Calculated properties

Q: What does DFT-r2SCAN give for Al7Cu5Hf (space group Imm2, orthorhombic)?
A: The C44 is 86.8 GPa, the C55 is 74.7 GPa and the C66 is 75.3 GPa.

Q: What does DFT-r2SCAN give for Al2LaPdPt2 (space group P-3m1, trigonal)?
A: The Pt 5d orbital occupancy per atom is 9.0, the platinum 5d band centre (filled states only, Fermi level at zero) is -3.79 eV, the Al 3p orbital occupancy per atom is 2.1 and the aluminum 3p band centre (filled states only, Fermi level at zero) is -3.85 eV.

Q: What does r2SCAN+rVV10 give for F2ISnTl (space group P21/m, monoclinic)?
A: The electron DOS mass mde is 1.3 mₑ, the effective density of states in the conduction band at 300 K is 3.7e+19 cm^-3, the energy difference between the first and second conduction bands is 0.00 eV, the mh* is 1.1 mₑ, the valence-band density-of-states effective mass is 1.5 mₑ and the Nv at 300 K is 4.5e+19 cm^-3.

Q: What does DFT-r2SCAN give for CaSe4Y3 (space group Cmmm, orthorhombic)?
A: The mean Bader charge on calcium atoms is 1.41 e, the mean Bader charge on yttrium atoms is 1.71 e and the mean Bader charge on selenium atoms is -1.64 e.

Q: What does r2SCAN+rVV10 give for TlTbSe2 (space group R-3m)?
A: The mean Bader charge on thallium atoms is 0.58 e, the mean Bader charge on terbium atoms is 1.87 e and the mean Bader charge on selenium atoms is -1.22 e.

Task: estimate the DFT-r2SCAN result for Y2IrB6 (space group Pbam).
Answer: orbital-resolved DOS at EF for Y 4d (eV⁻¹ per Y atom) 0.43, orbital-resolved DOS at EF for Ir 5d (eV⁻¹ per Ir atom) 0.62 and orbital-resolved DOS at EF for B 2p (eV⁻¹ per B atom) 0.12

Task: estimate the r2SCAN+U shifted to the HSE06 gap result for Ba2F8Mo (space group C2/m, monoclinic).
Answer: theoretical offset of the absorption onset above the band gap 2.62 eV, absorption threshold for vertical transitions at α = 10 μm⁻¹ 5.61 eV, α_direct at λ = 589 nm 0.00 per μm and ideal PCE at 0.5 μm absorber thickness (direct transitions only) 0.3 %

Q: What does r2SCAN+rVV10 give for C26H20Mn2N4O12P2 (space group P-1)?
A: The C45 is 3.2 GPa, the C46 is -2.0 GPa and the C56 is -2.4 GPa.

Task: estimate the r2SCAN shifted to the HSE06 gap result for Ga4O7Sr (space group C2/c, monoclinic).
Answer: long-wavelength index of refraction 1.71, high-frequency dielectric constant 2.94, n(589 nm) 1.74, Δn(λ → ∞) 0.023, birefringence at 589 nm 0.025 and Abbe number (νd) 42

Q: What does DFT-r2SCAN give for NSSc4 (space group C2/m, monoclinic)?
A: The Sc 3d orbital occupancy per atom is 1.8, the scandium 3d band centre (filled states only, Fermi level at zero) is -1.96 eV, the N 2p orbital occupancy per atom is 4.2, the nitrogen 2p band centre (filled states only, Fermi level at zero) is -4.31 eV, the S 3p orbital occupancy per atom is 4.6 and the sulfur 3p band centre (filled states only, Fermi level at zero) is -5.62 eV.

Q: What does DFT-HSE06 give for Mg5P4Sr (space group P-3m1, trigonal)?
A: The theoretical smallest direct band-gap energy Eg,dir is 2.64 eV and the theoretical Eg (with SOC) is 1.90 eV.

Q: What does r2SCAN+U give for F8MnZn3 (space group Cm, monoclinic)?
A: The hole mass mh at 2 degrees from [10−1] is 12 mₑ and the hole mass 22° off the ab-plane normal is 21 mₑ.

Task: estimate the r2SCAN+rVV10 shifted to the HSE06 gap result for NH4BC4N4 (space group I41/a, tetragonal).
Answer: long-wavelength index of refraction 1.58, high-frequency dielectric constant 2.50, n(589 nm) 1.60, Δn(λ → ∞) 0.010, birefringence at 589 nm 0.010 and Abbe number (νd) 49

Task: estimate the DFT-r2SCAN result for Hf2SbAs (space group R3m).
Answer: mean Bader charge on hafnium atoms 1.56 e, mean Bader charge on antimony atoms -1.32 e and mean Bader charge on arsenic atoms -1.81 e

Q: What does r2SCAN+U give for CO4Pu (space group P63/mmc, hexagonal)?
A: The theoretical E_gap is 1.40 eV.

Q: What does r2SCAN+rVV10 give for BaInNi (space group P21/m, monoclinic)?
A: The Ni quadrupolar coupling magnitude is 16.4 MHz, the highest Ni NQR frequency is 8.35 MHz, the EFG Vzz (In) is -11.2 ×10²¹ V/m², the asymmetry parameter of the electric field gradient at In is 0.03, the In quadrupolar coupling magnitude is 209 MHz and the highest In NQR frequency is 34.8 MHz.